First-principles data

With BLYP, we obtain for ZrW2NbC4 [C2/m] a volume of 11.7 Å³/atom.
With HSE06+D3, we obtain for trigonal GaIn$_{7}$Te$_{3}$Se$_{5}$ [P3m1, No. 156] (+3% biaxial strain parallel to (0001)) a lattice constant a of 4.227 Å, a lattice constant c of 34.18 Å, a density of 5.183 g/cm³, a mean distance to the nearest neighbour of 2.720 Å, a shortest distance from Ga to its first shell of neighbours of 2.617 Å and a longest distance from Ga to its first shell of neighbours of 2.639 Å.
Calculations on hexagonal RuTi$_{2}$C [P6$_{3}$/mmc, No. 194] with GGA-PBEsol yield a bulk modulus of 221 GPa.
With WC, we obtain for CuCr5Se8 [F-43m] (+2.4% biaxial strain in the (001) plane, other dimensions held) a net magnetic moment of 1.07 μB/atom.